Compound  Space group  Method  Remark  Result
pyrochlore yttrium dititanate  -  HSE06  -  computed band gap 4.5 eV
MoCrBaTe<sub>4</sub>  No. 62  r2SCAN  -  volume 30 Å³/atom
Ti<sub>2</sub>Li<sub>2</sub>K<sub>3</sub>F<sub>11</sub>  No. 51  r2SCAN+U  the magnetic order is undecided  largest atomic moment 0.72 μB; magnetisation 0.05 T
ZnPdNa  No. 123  r2SCAN  -  density 5.09 g/cm³; energy above competing phases 33 meV/atom; cohesive energy 2.58 eV/atom; states at Fermi level 0.29 per eV per atom